Calculated properties

ωB97M-V/SMD//B3LYP-D4 with no outer waters and a literature proton hydration energy run on reaction [Sn(C3H3O4)(H2O)3]⁺ ⇌ [Sn(C3H2O4)(H2O)2] + H2O + H⁺ in aqueous solution, ligand, in any protonation state: malonate (remark: this method missed its lab check; the method's mean absolute error on like measurements is 4.1 log units) finished: pKa (25 °C) = -3.6, ΔrG° at 25 °C = -20.4 kJ mol⁻¹
ωB97M-V/C-PCM//B3LYP-D4 with no outer waters and a literature proton hydration energy run on acid dissociation [Fe(C6H5O7)(H2O)3]⁻ ⇌ [Fe(C6H5O7)(OH)(H2O)2]²⁻ + H⁺ in aqueous solution, ligand, in any protonation state: citrate (remark: the same calculation in ωB97M-V/SMD missed its lab check) finished: pKa (25 °C) = 11.2